Calculated properties

## Si segregated to the (21-31) twin boundary of hcp Ru, ground-state solute position, one solute per 0.93 nm² of boundary
r2SCAN results
shortest Si-Ru distance from the solute: 2.35 Å
Bader charge of the Si solute: 0.57 e
Voronoi volume of the Si solute: 13.2 Å³

## RuAl (CsCl prototype), Σ3 (111)[1-10] symmetric tilt grain boundary, Si on Ru site, ground-state solute position, one solute per 0.62 nm² of boundary
r2SCAN results
shortest Si-Ru distance from the solute: 2.33 Å
shortest Si-Al distance from the solute: 2.53 Å
Bader charge of the Si solute: -0.47 e
Voronoi volume of the Si solute: 13.4 Å³

## Si at the coincidence interface of Ru(0001) with bcc Ta(110), most stable site, one solute atom per 0.76 nm², matched at 6:5 surface cells, rotated by 19.5°, Ta strained by 0.2% and -1.8%
r2SCAN results
remark: an idealized interface, with no sites tried inside the Ta
shortest Si-Ru distance from the solute: 2.48 Å
shortest Si-Ta distance from the solute: 2.70 Å
Bader charge of the Si solute: 0.09 e
Voronoi volume of the Si solute: 14.0 Å³